Compound & Symmetry & Functional & Calculated least direct gap [eV] \\
\hline
AgTiO(BO3) & P63 & HSE06 & 4.22 \\